Simulation summary

The S_Ge–C_Ge center in Ge (at the measured lattice, charge +1, spin 1/2, about C3v symmetry, nucleus: Ge with 4 Ge at 2.45 Å, 7.49 Å from the atom with the most spin, mean of 3 alike) was studied in PBEsol on HSE06 geometries (remark: the isotropic part lacks core polarization), where its isotropic ⁷³Ge hyperfine constant equals -1.28 MHz and its b(⁷³Ge) (hyperfine tensor with A∥ = a + 2b) equals -0.47 MHz.